DFT results

| formula | case | theory | remark | result |
|---|---|---|---|---|
| restructured amorphous SiO2 surface bearing free OH groups following uptake of 5.5 HCl per nm² | lateral cell area of 1.45 nm² | r²SCAN+rVV10 | a rebuilt layer, which a real surface needn't reach; one patch of a glass that a learned potential made | HOMO level of the slab's upper half relative to vacuum -8.10 eV; CBM of the slab's upper half vs. vacuum -2.57 eV |
| Si dangling bond (backed by two Si and one O) with added Cl near the interface of SiO2 on Si0.75Ge0.25(001) strained to Si | distance from interface 2 into the Si0.75Ge0.25: 0.8 Å | HISS | one site in one model; the site was built around H, so may be tight; a lower structure may be missing; not checked against measurements | energy of reaction for passivation, with the atomic chemical potential fixed by Cl2 molecules and EF at the centre of the Si0.75Ge0.25 band gap (negative if energy is released) -1.50 eV; defect passivation reaction energy from HCl evolving 1/2 H2, exothermic negative, EF at midgap of Si0.75Ge0.25 -0.48 eV |
| amorphous Si36O75H6 cell representing SiO2 with one OH per six silicon atoms | one Cl2 molecule, static structure, most stable location in one simulation box, center-to-nearest-atom distance in undisturbed glass: 2.95 Å, shortest contact: Cl···O 2.91 Å | r²SCAN+rVV10 | the glass is a bond-switching model | rigid-host harmonic ω_max of the guest 550 cm^-1; guest harm. vib. freq. (2nd highest, glass fixed) 160 cm^-1; 3rd highest harmonic frequency of the guest (host atoms fixed) 130 cm^-1; 4th largest harmonic wavenumber of the guest species with the host immobilized 90 cm^-1; 5th largest harmonic wavenumber of the guest species with the host immobilized 80 cm^-1; 6th largest harmonic wavenumber of the guest species with the host immobilized 60 cm^-1 |
| wurtzite GaN | Be-Ca pair (Be_Ga–Ca_Ga), charge -1, spin 1/2, about C1 symmetry, nucleus: Ga with 4 N at 1.92 to 1.96 Å, 1.96 Å from the atom with the most spin | HSE06 | the isotropic part lacks core polarization | smallest-magnitude principal value of the ⁶⁹Ga hyperfine tensor -93.8 MHz; intermediate-magnitude principal value of the ⁶⁹Ga hyperfine tensor -95.5 MHz; ⁶⁹Ga A-tensor eigenvalue of largest magnitude -98.7 MHz |
| CHCNH2(a) → CHCNH(a) + H(a) on CoSi2(110)-Co/Si | - | optB88-vdW//rev-vdW-DF2 | the same calculation in rev-vdW-DF2 missed its lab check | activation energy from the adsorbed reactant 1.39 eV; ETS relative to the gas-phase reactant -1.46 eV |
| zincblende ZnS(110) surface with one H2S adsorbed per surface Zn atom and 1/3 of the molecules dissociated to SH + H | loss peak (mostly the S-H stretch of weakly hydrogen-bonded SH bonded to three Zn) in the infrared difference spectrum (after less before, reacting groups only, field normal to the surface, 20 cm-1 line width) of the step S-H* + HfCl4 → S-HfCl3* + HCl, lateral cell size 1.2 nm² | r²SCAN+rVV10 | the product may have lower forms | band position (harmonic approximation) 2551 cm^-1 |
| hydroxylated (0001) surface of wurtzite ZnO with 5.6 bridging OH groups per nm² | surface O atom (bonded to Zn, and to C of the adsorbate; accepting an H bond from O; 0.6 Å above the adsorbate-free surface's top heavy atom) beside intact adsorbed CO, surface concentration Γ = 0.92 nm⁻² | PBEsol ΔSCF on r²SCAN+rVV10 geometries | the slab has an unscreened polarization field; the slab's own field lowers the top's lines by roughly 0.2 eV against the substrate's; a bond of the surface opens | EB(O 1s) (adsorbate-free surface E_vac = 0, calibrated to one experimental line) 534.66 eV; O 1s chemical shift referenced to the substrate's own O 1s line 1.14 eV |
| amorphous Ga2O3 | O atom (bonded to 3 Ga at 1.87 to 1.92 Å), defect-free, quenched sample 6 | r²SCAN with semicore states | such values missed their lab check; a learned potential made the glass | ¹⁷O quadrupole coupling C_Q (eQV_zz/h) 6.14 MHz |